{"formula": "φ-AgIn2", "sg": "I4/mcm", "measured": "band gap 0 eV (C16, a metal, no gap)", "xc": "SCAN+rVV10", "computed band gap [eV]": 0.00}